C15 Ni$_2$Y by PBEsol => density of states N(E) averaged over approximately E$_F$ ± 0.2 eV 0.504 states/eV per atom